crystal	symmetry	case	functional	remark	enthalpy relative to the P3121 structure [meV/atom]
BPO4 (boron phosphate)	P21, no. 4	at a pressure of 15 GPa	PBEsol	-	71.50
SiO2 (silicon dioxide)	P6222, no. 180	at a pressure of 9 GPa	non-SCC DFTB (tight binding)	-	93.70
AlSbO4	C2221	at 1.5 GPa	revPBE	doubtful: it includes the strain energy of another functional's geometry	16.82